Simulation summary

Within DFT (r2SCAN), a neutral O interstitial in In7AlP8 (Fmm2) (32-atom cell, from the pure elements) is found to have a defect formation energy of -2.24 eV. Within hybrid DFT (HSE06), Hf(Ti) in L21 AlCu2Ti (1 out of 8) is found to have a substitution energy of -0.06 eV. Within PBEsol+DMFT, InCoF6 (R-3) is found to have a largest lasting moment of a d shell in the paramagnet of 3.815 μB and a largest instantaneous moment of a d shell of 3.836 μB. monoclinic Al2GaP2Sb (Cm) was studied in hybrid DFT (HSE06), where its lattice constant a equals 13.34 Å, its lattice constant b equals 4.023 Å, its lattice constant c equals 5.695 Å, its density equals 3.690 g/cm³, its mean distance to the nearest neighbour equals 2.414 Å and its β of the conventional cell equals 115.2 °. orthorhombic ordered Hf0.5Ti0.5O2 (Pnc2) was studied in PBEsol+DMFT, where its largest lasting moment of a d shell in the paramagnet equals 0.000 μB and its largest instantaneous moment of a d shell equals 1.160 μB. Within r2SCAN+SOC, S(i)^{0} in monoclinic ordered La3AsSe0.5S1.5 (C2/m) (36-atom supercell, referenced to the pure elements) (remark: doubtful: it includes the strain energy of another functional's geometry) is found to have a defect formation energy of -0.42 eV. FrCu3S2 (P-3m1) was studied in DFT (r2SCAN), where its lattice constant a equals 5.342 Å and its lattice constant c equals 6.880 Å. Within hybrid DFT (HSE06), the (100) surface of Ca2AsH (P4/nmm) (10.9 Å film) is found to have a distance between the film's outermost nuclei of 9.663 Å and a shortest distance between two atoms of 2.215 Å. The (010) face of monoclinic BiLuO6Sr2 (P21/c) (d_slab = 11.9 Å) was studied in hybrid DFT (HSE06), where its electron affinity equals 3.98 eV. Within DFT (r2SCAN), CsCl-type AlRu is found to have a density of states within about 0.4 eV of the Fermi level of 0.728 states/eV per atom. Within SevenNet-0 (machine-learned potential), Fe5Pt2Pd2Ni (P4mm) is found to have a volume of 13.4 Å³ per atom. Within HISS, the (010) face of orthorhombic CdMg2S2Se (Cmc21) (d_slab = 7.1 Å) is found to have a calculated smallest direct gap of 3.943 eV. The (110) face of cubic MnRh2Sc (Fm-3m) (d_slab = 8.7 Å) was studied in hybrid DFT (HSE06), where its density of states within about 0.2 eV of the Fermi level equals 0.287 states/eV per atom, its spin polarisation near the Fermi level equals -20.24 % and its largest spin moment on one atom equals 4.411 μB. Within MACE-MPA-0 (machine-learned potential), the (0001) face of hexagonal CuSe2 (P63/mmc) (d_slab = 9.7 Å) is found to have a surface energy of 0.35 J/m². V(Ag)^{0} in triclinic AgF6Sn (P-1) (32-atom supercell, referenced to the pure elements) was studied in hybrid DFT (HSE06) (remark: doubtful: it includes the strain energy of another functional's geometry), where its defect formation energy equals 3.70 eV. As substituting for S (site 5 of 6) in NaP2SbS6 (P21) (1 in 24) was studied in hybrid DFT (HSE06) (remark: doubtful), where its calculated widest gap near the Fermi level equals 1.590 eV. rhombohedral Ga2Pt2ScZn2 (R-3m) was studied in DFT (r2SCAN), where its calculated band gap equals 0.00 eV. Si55PC8 (Cm) was studied in DFT (r2SCAN), where its lattice constant a equals 17.41 Å, its lattice constant b equals 14.56 Å and its lattice constant c equals 12.05 Å. The (100) face of tetragonal Ir8Ta (I4/mmm) (d_slab = 8.2 Å) was studied in MS-PBEl, where its density of states within about 0.2 eV of the Fermi level equals 1.185 states/eV per atom. P(S)^{0} in a sheet of PSYZn (simulation box of 32 atoms) was studied in HISS (remark: doubtful), where its electron affinity equals 5.73 eV. The (110) face of tetragonal CuTa2W (P4/mmm) (d_slab = 11.5 Å) was studied in HSE03 (remark: doubtful), where its density of states within about 0.2 eV of the Fermi level equals 0.653 states/eV per atom. Ga(Hg) in tetragonal ordered Mg0.25Cd0.25Hg0.5Te (I-42m) (1 out of 8) was studied in N12 (remark: doubtful: it includes the strain energy of another functional's geometry), where its substitution energy equals 0.19 eV. Within GFN1-xTB (tight binding), Si3CGe2 (Imm2) is found to have a density of states within about 0.4 eV of the Fermi level of 0.077 states/eV per atom. Within hybrid DFT (HSE06), Cd substituting for Pd in Y3PdAg2 (P-3m1) (1 in 6) is found to have a density of states within about 0.4 eV of the Fermi level of 0.555 states/eV per atom.